Calculated properties

When GeIn2MgN4 [Pmm2] is calculated with HISS, the calculated band gap is 1.32 eV.
When intermetallic Mg3Pd4Ga2 [P-3m1] (-1.2% biaxial strain in the (0001) plane) is calculated with HSE12, the calculated band gap is 0.00 eV.